First-principles data

Nb3Al in Pm-3n, No. 223 | PBEsol on rescaled r2SCAN geometries (remark: not checked against measurements) | bulk ballistic conductance per unit area along [010] at 300 K 0.967 ×10¹⁵ S/m²
HfN in Fm-3m, No. 225 | PBEsol + non-self-consistent spin-orbit coupling on rescaled r2SCAN geometries (remark: not checked against measurements) | bulk ballistic conductance per unit area along [10-1] at 300 K 1.15 ×10¹⁵ S/m²